Computed values

We ran PBEsol on the V_In^{0} defect (next to 1 P and 3 Sb) in In4PSb3 (No. 25) (32-atom cell) and found that its calculated E_LUMO − E_HOMO is 0.000 eV.

We ran PBE on MgZnO2 (No. 123) and found that its mass per unit volume is 5.100 g/cm^3, its mean nearest-neighbour distance is 2.144 Å, its mean interatomic distance between magnesium and its 6 nearest neighbouring atoms is 2.148 Å and its mean interatomic distance between zinc and its 6 nearest neighbouring atoms is 2.148 Å.

We ran r²SCAN on the (100) surface of VWN2 (Imm2) (7.1 Å film) and found that its electron work function is 4.65 eV.

When the (010) surface of MnP-type PdGe (Pnma) (5.4 Å film) is calculated with PBEsol, the D(E) averaged from about 0.4 eV below to about 0.4 eV above E_F is 0.449 states/eV per atom.